DFT results

## orthorhombic N2 Ta1 V1 in Pmm2, no. 25, -3% uniaxial strain along [100]
DFT-r2SCAN results
calculated electronic band gap: 0.00 eV

## monoclinic H2 Li2 O1 Se1 in Pm, no. 6
PBE0@PBE results
calculated min. direct gap: 4.430 eV

## tetragonal Nb3 W1 in P4/mmm, no. 123
DFT-PBE results
elastic stiffness c13: 155.8 GPa
elastic stiffness c33: 287.0 GPa
elastic stiffness c44: 25.50 GPa
polycrystalline Poisson's ratio ν (Hill average): 0.410
polycrystalline longitudinal sound velocity: 4.785 km s⁻¹
shear sound speed (polycrystalline): 1.868 km s⁻¹

## orthorhombic Al1 C2 Mn2 in Cmmm, no. 65
DFT-r2SCAN results
calculated electronic band gap: 0.00 eV

## trigonal ordered Ga₀.₇₅Al₀.₂₅N in P3m1, no. 156, +2% uniaxial strain along [0001]
GFN1-xTB (tight binding) results
E_strained − E_unstrained: 2.745 meV/atom
tension-positive uniaxial stress: 3.407 GPa

## Li3BiS3 in R3c, on the lattice of Li3BiSe3
DFT-PBEsol results
frequency of the lowest Γ-point optical mode (negative values denote imaginary frequencies): 50.34 1/cm
average ε∞: 5.558

## trigonal ordered In₀.₂₅Ga₀.₅Sc₀.₂₅N in P3m1, no. 156
BLYP results
remark: doubtful
average ε∞: 6.504

## tetragonal ordered ZnS₀.₄Se₀.₄Te₀.₂ in I4̄m2, no. 119, +3% uniaxial strain along [001]
DFT (LDA) results
E_strained − E_unstrained: 3.299 meV/atom
tension-positive uniaxial stress: 1.694 GPa

## trigonal ordered AlP₀.₅As₀.₅ in P3m1, no. 156
PET-OMAD-S+D3(BJ) (machine-learned potential) results
bulk elastic modulus: 83 GPa

## orthorhombic ordered Zr₀.₅Ti₀.₅Si in Pmmm, no. 47, at 16 GPa
DFT-PBEsol results
volume per atom: 14.3 Å3/atom

## rhombohedral Be3 Ti1 in R3̄m, no. 166, +2.4% uniaxial strain along [11-20], other dimensions held
DFT-PBEsol results
electronic density of states near the Fermi level (within about 0.4 eV): 0.533 states/eV per atom
degree of spin polarisation around EF: -9.13 %
largest on-site spin moment: 0.598 Bohr magnetons
E_strained − E_unstrained: 4.498 meV/atom
tension-positive uniaxial stress: 5.843 GPa

## YTaO4 in P-4m2, at 2 GPa
GW (G0W0@LDA) results
calculated electronic band gap: 4.01 eV
experiment: YTaO4 (phase not stated) at ambient pressure: optical gap 5.0 eV (luminescence excitation spectrum)

## rhombohedral Al2 Ga1 O6 Y1 in R32, no. 155
HSE06@PBE results
calculated min. direct gap: 4.197 eV

## trigonal Mg1 O6 Sn5 in P3m1, no. 156
DFT-PBE results
hole conductivity effective mass (directional harmonic mean): 2.419 m0

## rhombohedral Ge2 Pb1 Si1 in R3m, no. 160, +2.4% uniaxial strain along [0001]
DFT-PBEsol results
electronic density of states near the Fermi level (within about 0.2 eV): 0.175 states/eV per atom
average electron speed at the Fermi level: 6.512 10⁵ m/s
E_strained − E_unstrained: 4.011 meV/atom
tension-positive uniaxial stress: 1.908 GPa

## MnZnSb2O7 in C2, +1.6% uniaxial strain along [010], other dimensions held
DFT (LDA) results
largest on-site spin moment: 4.657 Bohr magnetons
E_strained − E_unstrained: 0.834 meV/atom
tension-positive uniaxial stress: 1.187 GPa

## rhombohedral ordered Sn₀.₅Ge₀.₅O₂ in R3̄m, no. 166, on the lattice of SnSiO4
DFT-r2SCAN results
calculated electronic band gap: 3.92 eV

## half-Heusler YPdBi in F-43m
DFT-PBE results
remark: without LO-TO splitting
ω_max(Γ): 152 1/cm

## ZnInGaO4 in R3m
DFT-r2SCAN results
remark: doubtful: it includes the strain energy of another functional's geometry
formation energy: -1.87 eV per atom

## L10 PtPd in P4/mmm, no. 123, -0.5% biaxial strain in the (001) plane
rVV10 results
frequency of the lowest Γ-point optical mode (negative values denote imaginary frequencies): 133.7 1/cm

## rhombohedral C4 Ge1 Pb5 in R3m, no. 160
r²SCAN+rVV10 results
remark: doubtful: it includes the strain energy of another functional's geometry
formation energy: 1.24 eV per atom

## tetragonal C1 N1 Nb1 Zr1 in P4/mmm, no. 123, +2.4% biaxial strain in the (001) plane
DFT (LDA) results
electronic density of states near the Fermi level (within about 0.2 eV): 0.371 states/eV per atom
average electron speed at the Fermi level: 7.715 10⁵ m/s

## InGaO₃ II
DFT-PBEsol results
remark: without LO-TO splitting
ω_max(Γ): 653 1/cm

## monoclinic Mo5 Ru3 in C2/m, no. 12
DFT (LDA) results
calculated electronic band gap: 0.00 eV

## tetragonal H1 O2 Ta1 in P4/mmm, no. 123
SevenNet-0 (machine-learned potential) results
volume per atom: 15.2 Å3/atom

## orthorhombic ordered Zn₀.₅Cd₀.₅Se₀.₅Te₀.₅ in Pmm2, no. 25, -2% uniaxial strain along [010]
Stillinger-Weber (force field) results
volume per atom: 27.8 Å3/atom

## monoclinic Al3 As3 Ga4 N4 in Cm, no. 8
DFT (LDA) results
remark: doubtful: it includes the strain energy of another functional's geometry
formation energy: -0.57 eV per atom

## CsAg3O2 in P-3m1
revPBE results
formation energy: -0.45 eV per atom

## tetragonal Al4 Mg1 in I4/mmm, no. 139
vdW-DF-cx results
calculated electronic band gap: 0.00 eV

## orthorhombic B3 Ca1 Fe1 O7 in Cmme, no. 67
PBE+U results
magnetic moment: 0.00 μB per atom

## rhombohedral Hg1 Mn1 Te2 in R3m, no. 160
DFT-PBE results
remark: not the ground state
formation energy: -0.12 eV per atom

## CO2 in P3121, at 4 GPa
DFT-PBEsol results
calculated min. direct gap: 6.367 eV